Computed values

otherwise H-covered Ge(110), reaction GeH3C4H9(g) → GeH2C4H9* + H* (dissociative adsorption) at two bonded surface atoms (bare Ge and bare Ge), 1.36 nm² cell
functional: transition-state theory on HSE06-D3(BJ)//r²SCAN+rVV10
remark: r2SCAN+rVV10 missed its lab check on barriers
log10 of the surface reaction rate constant in s⁻¹, starting from the adsorbed state, at 300 °C: 6.5
log10 of the surface reaction rate constant in s⁻¹, starting from the adsorbed state, at 400 °C: 7.5
log10 of the surface reaction rate constant in s⁻¹, starting from the adsorbed state, at 500 °C: 8.1

bare Si(100), with buckled dimers (p(2×2)) versus amorphous Si3N4 with 4.3 NH2 and 4.3 NH per nm², initial uptake of Ge2H6 with no inhibitor, precursor at 10 Pa
functional: transition-state theory on HSE06-D3(BJ)//r²SCAN+rVV10 (no better than guessing on published processes)
remark: r2SCAN+rVV10 missed its lab check on sticking probabilities; first steps on ideal surfaces, not a film's selectivity; one patch of a glass that a learned potential made; the limits are for a further step that takes 1 s or no time; the slab has a lower form; this approach missed its lab check on selectivity
decadic logarithm of the rate of uptake on adsorbate-free Si normalised to that on Si$_{3}$N$_{4}$ (lower bound, 400 °C): 4.6
decadic logarithm of the rate of uptake on adsorbate-free Si normalised to that on Si$_{3}$N$_{4}$ (lower bound, 500 °C): 4.3
decadic logarithm of the rate of uptake on adsorbate-free Si normalised to that on Si$_{3}$N$_{4}$ (lower bound, 600 °C): 3.2
upper bound on log₁₀[r$_{uptake}$(bare Si)/r$_{uptake}$(Si$_{3}$N$_{4}$)] at T = 400 °C: 10.1
upper bound on log₁₀[r$_{uptake}$(bare Si)/r$_{uptake}$(Si$_{3}$N$_{4}$)] at T = 500 °C: 9.2
upper bound on log₁₀[r$_{uptake}$(bare Si)/r$_{uptake}$(Si$_{3}$N$_{4}$)] at T = 600 °C: 7.6

gaseous AsH2(NCO)⁺, doublet, cation of: (isocyanato)arsine
functional: ωB97X-D3(BJ)
centre-to-ligand As–H distance: 1.506 Å
As–N distance: 1.746 Å
hydrogen–arsenic–hydrogen angle: 110 deg
H-As-N bond angle (min.): 104 deg
largest H–As–N bond angle: 109 deg

amorphous Al$_{2}$O$_{3}$ surface bearing 7.2 OH groups per nm², reaction C6H6N* + H2O → aniline + OH* at a full inhibitor layer of aniline (bound by aniline + OH* → C6H6N* + H2O; 4.5 per nm²), 1.11 nm² surface unit cell, gas-phase pressure of 10 Pa
functional: transition-state theory on r²SCAN+rVV10
remark: this method missed its lab check on layers' densities and losses; a higher saddle may lie on the way; one patch of a glass that a learned potential made; the slab has a lower form
Arrhenius activation energy E$_{a}$ with the adsorbed state as initial state, T = 250 °C: 1.24 eV
log10 of the attempt frequency for reaction from the adsorbed state in s⁻¹ at 250 °C: 13.1
common logarithm of the forward reaction rate coefficient (per second, from the adsorbed state) at 250 °C: 1.1
decadic logarithm of the reverse reaction rate constant, k in s⁻¹, at 250 °C: 4.0
log10 of the reaction probability at 250 °C: -7.1

gas-phase dissociation AlMe2Cl⁻ → AlMe2 + Cl⁻
functional: ωB97M-V//ωB97X-D3(BJ)
remark: not checked against measurements
ΔE of dissociation at 0 K: 1.99 eV

La$_{3}$Pd$_{4}$Zn$_{4}$ (space group Immm), crystal structure from r²SCAN, cell edges a, b, c in order of increasing length
functional: LAK
average Fermi velocity: 4.91 ×10⁵ m/s

amorphous In-Ga-Zn oxide (In:Ga:Zn = 4:2:3), O atom (bonded to 2 In and 1 Ga at 1.87 to 2.19 Å), defect-free, quenched sample 1
functional: LAK on r²SCAN geometries
remark: such values missed their lab check; a learned potential made the glass
¹⁷O quadrupolar coupling constant C_Q: 4.12 MHz

4H-SiC, Al$_\text{Si}$-C$_\text{Si}$ pair, 4H structure, charge state -1, defect point group C1
functional: HSE06 at r²SCAN's lattice
average distance between the defect C atom and 3 neighboring C atoms: 1.653 Å

the gas-phase dissociation PO2Br → POBr + O
functional: r²SCAN-D4//ωB97X-D3(BJ)
remark: not checked against measurements
D_0: 5.04 eV

one Mg atom on free-standing monolayer h-BN with a single B vacancy
functional: r²SCAN+rVV10
remark: not checked against measurements; leaving the opening costs more
permeation barrier across the sheet, referenced to the landing site: 1.27 eV

bare hexagonal La2O3(0001), C atom (in CH3O; bonded to 3 H and O, and to La of the surface) of reacted MeOH (split into CH3O (on La) and H (on La and O)), coverage 0.83 per nm²
functional: r²SCAN ΔSCF on r²SCAN+rVV10 geometries
remark: its lab check passed, but had no case like this; other products may be lower; a little less sure, as it converged slowly
C 1s binding energy (referenced to the vacuum level of the adsorbate-free surface, calibrated to one measured line): 290.78 eV

methylated amorphous SiO$_{2}$ as a model for SiOCH, with 2.8 Si–CH$_{3}$ nm⁻² and 1.4 OH nm⁻², dicarbonyl(cyclopentadienyl)cobalt adsorbed, 1.45 nm² surface unit cell, gas-phase pressure of 10 Pa
functional: transition-state theory on rev-vdW-DF2//r²SCAN+rVV10
remark: not checked against measurements; one patch of a glass that a learned potential made; the slab may have a lower form
common logarithm of the fraction of sites occupied by the intact molecule at equilibrium at 250 °C, disregarding reactions: -8.4

the aqueous cleavage of the Si-C bond of Si(OH)3-CH=CH2 (a cluster model of a low-k film, as made or after a plasma) by water, 3 further explicit waters, in pure water, an alternative to the lowest path found, direct path with no adduct
functional: DLPNO-CCSD(T)/CBS//B3LYP-D4 plus ωB97M-V/SMD solvation
remark: this method missed its lab check
free energy of activation ΔG$_{act}$ (25 °C, max. rise from reactants or any prior minimum): 186.0 kJ mol⁻¹

pre-reactive complex for the oxidative addition reaction Ru(CH$_{2}$CHCHCH$_{2}$)(CO)$_{2}$ + NH$_{3}$ → RuH(CH$_{2}$CHCHCH$_{2}$)(NH$_{2}$)(CO)$_{2}$ in the gas phase, 2S+1 = 1
functional: PBE0-D3(BJ)//ωB97X-D3(BJ)
remark: not checked against measurements
H(298 K) − ΣH(free reactants, 298 K): -100.0 kJ mol⁻¹

interstitial F at the coincidence interface of C54 TiSi2(001) with Ta-terminated WC-type TaN(0001), one solute in every 1.38 nm², 7:19 surface cells coincident, 4.2° twist, TaN lattice strained by -1.2% and -1.8%, axes ordered from a (shortest) to c (longest)
functional: RPBE
remark: the same calculation in r2SCAN missed its lab check; an idealized interface, with no sites tried inside the TaN; the conductor would break within itself first
Rice-Wang ΔW$_{sep}$ per solute, solute retained on the cleaved TaN surface (< 0 embrittling): -2.15 eV

amorphous C$_{96}$H$_{54}$ (a-C:H, [H] = 36 at.%), one H2O molecule
functional: transition-state theory on r²SCAN on r²SCAN+rVV10 geometries
remark: not checked against measurements; the glass is a bond-switching model; may hold only below about 10^3 Pa; for the intact gas, which may also react with the glass; uncertain by an order of magnitude or more; a real film may be far more permeable
log10 P (P in mol m⁻¹ s⁻¹ Pa⁻¹, dilute gas, 25 °C, median of 5 cells): -36.1

gallium zinc oxide (amorphous, 5 Ga per 1 Zn), O atom (neighbours Ga at 1.87 Å (which has 3 O), Ga at 2.05 Å (5 O), Zn at 2.11 Å (4 O), Ga at 2.16 Å (5 O); 2.61 Å from the defect) at an O vacancy (charge +1; the missing O was bonded to 2 Ga and 1 Zn; nearest metals Ga at 1.5 Å, Zn at 2.3 Å, Ga at 2.4 Å, Ga at 3.0 Å and Zn at 3.5 Å)
functional: LAK on r²SCAN geometries
remark: a learned potential made the glass; this form is never the stable one in HSE06
s-orbital spin population in the atom's PAW sphere: 0.005 electrons
p-orbital spin population in the atom's PAW sphere: 0.062 electrons

the gas-phase ligand exchange Ir(EtCp)(chd) + AlCl3 → Ir(chd)Cl + Al(EtCp)Cl2, chd: 1,3-cyclohexadiene
functional: transition-state theory with Eckart tunneling on ωB97M-V//ωB97X-D3(BJ)
remark: not checked against measurements; in ωB97M-V at 300 °C it's limited by the products' separation, so only an upper bound
log10 k$_{HPL}$ at 100 °C (k in cm³/molecule/s): -30.4
log10 k$_{HPL}$ at 200 °C (k in cm³/molecule/s): -25.7
log10 k$_{HPL}$ at 300 °C (k in cm³/molecule/s): -22.6
log10 k$_{HPL}$ at 400 °C (k in cm³/molecule/s): -20.4

HfB$_{2}$ (space group P6/mmm), 1/3[2$\bar{1}$$\bar{1}$0](01$\bar{1}$1) slip, d = 1.43 Å between the atomic planes on either side of the cut
functional: LDA on r²SCAN geometries
remark: not checked against measurements
unstable SFE with out-of-plane relaxation only: 4551 mJ/m²

CHNH(ads) → HCN(ads) + H(ads) on Si-terminated NbSi$_{2}$(10$\bar{1}$2)
functional: r²SCAN+rVV10//rev-vdW-DF2
remark: not checked against measurements
ΔE of reaction with adsorbates at infinite separation: -0.35 eV

alpha-AlF$_{3}$ (01$\bar{1}$2) slab with one surplus AlF$_{3}$ formula unit on the surface, ligand transfer F* + HCl → Cl* + HF, which hands Cl to the added Al atom (originally bonded to 5 F), in-plane supercell area: 1.92 nm2
functional: transition-state theory on rev-vdW-DF2//r²SCAN+rVV10
remark: r2SCAN+rVV10 missed its lab check on barriers; a higher saddle may lie on the way; the barrier may be largely the molecule's release from another site
common logarithm of the reaction frequency per free site in s⁻¹ at 150 °C, gas supplied at 1 Torr: -4.3
common logarithm of the reaction frequency per free site in s⁻¹ at 250 °C, gas supplied at 1 Torr: -2.9
common logarithm of the reaction frequency per free site in s⁻¹ at 350 °C, gas supplied at 1 Torr: -2.0
log10 of the surface reaction rate constant in s⁻¹ at 150 °C, from the adsorbed state: -3.9
log10 of the surface reaction rate constant in s⁻¹ at 250 °C, from the adsorbed state: -0.5
log10 of the surface reaction rate constant in s⁻¹ at 350 °C, from the adsorbed state: 1.8

dissociation of gas-phase RuO$_{2}$F⁺ into RuOF⁺ and O
functional: ωB97M-V//ωB97X-D3(BJ)
remark: not checked against measurements; unsure, as CCSD(T) disagrees; the double hybrid and the other functionals disagree; a ground state's spin is unsure
ΔE of dissociation at 0 K: 2.44 eV

InGaZnO$_{4}$ (amorphous, low density, 5.24 g/cm³), O atom (bonded to 2 In, 1 Ga and 1 Zn at 1.98 to 2.13 Å), defect-free quenched configuration #2
functional: r²SCAN with semicore states
remark: such values missed their lab check; a learned potential made the glass
¹⁷O quadrupolar coupling constant C_Q: -2.35 MHz

the reaction Mo(NH2)(CO)4* → Mo(NH2)(CO)3* + CO* on Mo/N-terminated β-Mo2N(001)
functional: RPBE//rev-vdW-DF2
activation energy (E$_{a}$) relative to the adsorbed reactant state: 0.02 eV